Formula & Symmetry & System & Method & Largest persistent d-electron local moment in the paramagnet [μB] & max. d-shell μ$_{inst}$ [μB] & Quasiparticle mass enhancement \\
\hline
Cu3Au-type TiPt$_{3}$ & - & +2% [111] uniaxial strain & PBEsol+DMFT & 0.098 & 1.554 & 1.078 \\
Mn5Cu & Cmmm & - & PBEsol+DMFT & 1.117 & 2.337 & 2.413 \\